DFT results

Formula, System, Method, Remark, Maximum energy along the proposed path relative to the separately adsorbed products [eV]
HI* + F* → HF* + I* on Ru(0001) (11.8 F/nm² precoverage), 1.02 nm² of surface per periodic cell, r²SCAN+rVV10//rev-vdW-DF2, "the same calculation in rev-vdW-DF2 missed its lab check on clean surfaces' barriers; an adsorbed state may be short-lived; the barrier may be far too high, as the top wasn't joined to the reactant; a lower path, on which other bonds change too, may exist; no saddle, as the path falls straight to the products", 2.27